Simulation summary

We ran r2SCAN on Li2MgHgN2 (R3m) and found that its volume is 12 A^3/atom.